Computed values

With RPBE at r2SCAN's lattice, we obtain for interstitial H in tetragonal SrTiO3 in I4/mcm (charge +1, C1 but nearly C2v symmetry) (remark: the perfect host has unstable modes in r2SCAN) a bond length H-O (at the defect) of 0.977 Å and a distance H···O (to the nearest acceptor that the defect's H faces) of 2.022 Å.
Calculations on a complex of a hydrogen interstitial defect and a calcium atom occupying a lanthanum lattice site in rhombohedral perovskite lanthanum aluminium oxide (q = 0, point group C1) with RPBE at r2SCAN's lattice yield a bond length H-O (at the defect) of 0.992 Å and a distance H···O (to the nearest acceptor that the defect's H faces) of 1.733 Å.
Calculations on a complex of a hydrogen interstitial defect and a nitrogen atom occupying an oxygen lattice site in rutile germanium(IV) oxide in P42/mnm, #136 (Cs-symmetric defect, net charge +1) with HSE06 at r2SCAN's lattice yield a bond length H-O (at the defect) of 0.984 Å, a distance H···O (to the nearest acceptor that the defect's H faces) of 1.921 Å and a mean distance from N to 3 Ge neighbours (for the defect's N) of 1.918 Å.
Calculations on a complex of a hydrogen interstitial defect and a sodium atom occupying a tin lattice site in α-tin(II) oxide (q = 0, point group C1) with RPBE at r2SCAN's lattice yield a bond length H-O (at the defect) of 0.988 Å and a mean distance from Na to 3 O neighbours (for the defect's Na) of 2.283 Å.
With RPBE at r2SCAN's lattice, we obtain for a complex of a hydrogen interstitial defect and a vacant lanthanum site in hexagonal lanthanum sesquioxide in P-3m1, #164 (-2 charge state, slightly distorted from Cs to C1 symmetry) a bond length H-O (at the defect) of 0.973 Å.
Calculations on a complex of a hydrogen interstitial defect and a magnesium atom occupying a scandium lattice site in C-type scandium sesquioxide (q = 0, point group C1) with HSE06 at r2SCAN's lattice yield a bond length H-O (at the defect) of 1.005 Å, a distance H···O (to the nearest acceptor that the defect's H faces) of 1.607 Å and a bond length Mg-H (at the defect) of 2.030 Å.